{"formula": "Sr2RhZn", "sg": "Amm2", "xc": "PET-MAD-S 1.6 (machine-learned potential)", "remark": "without LO-TO splitting", "highest phonon wavenumber at q = 0 (without LO–TO splitting) [cm-1]": 206}
{"formula": "SnZnS2", "sg": "#164", "xc": "HSE", "calculated band gap [eV]": 0.00}
{"formula": "ZrN", "sg": "P-62m", "case": "-1.2% biaxial strain in the (0001) plane", "xc": "r²SCAN", "density of electronic states g(E) within roughly 0.2 eV on either side of the Fermi level [states/eV per atom]": 0.627, "strain-induced change in total energy [meV/atom]": 5.176, "mean in-plane stress (negative in compression) [GPa]": -5.403}
{"formula": "CsAgAu2Se2", "sg": "C2/m", "xc": "PET-OMat-S (machine-learned potential)", "cell volume per atom [Å^3/atom]": 35.1}